{"compound": "α-cristobalite SiO₂(101) surface with 4.9 single silanol groups/nm²", "system": "reaction O-InMe2* + OH → O-InMe(OH)* + Me (ligand's substitution by a radical; following O-H* + InMe3 → O-InMe2* + CH4; the grafted In is bonded to one O and one OH of the surface), periodic cell with a 1.63 nm² cross section", "method": "rev-vdW-DF2//r2SCAN+rVV10", "remark": "not checked against measurements; an electron probably moves, or a bond changes, on adsorption; the surface has already gained unpaired spins", "adsorption energy prior to reaction (negative values indicate binding) [eV]": -1.60}